Task: estimate the DFT-PBEsol result for Ni9Pt2Co (space group No. 164) (under biaxial strain of +1% in the (0001) plane, other dimensions fixed).
Answer: magnetization M 0.69 μB per atom

Task: estimate the DFT (LDA) result for CoGaGe (space group P4/nmm) (+2.4% biaxial strain in the (001) plane) (remark: doubtful: the smearing may have much effect on the result).
Answer: magnetization M 0.08 μB per atom

Q: What does DFT-HSE06 give for Ta2Ru (space group C2/m) (+2.4% uniaxial strain along [100])?
A: The cell volume per atom is 16.7 A^3/atom.

Task: estimate the DFT-HSE06 result for PbZn2SnS4 (space group Pmmm).
Answer: density of electronic states g(E) within roughly 0.2 eV on either side of the Fermi level 0.137 states/eV per atom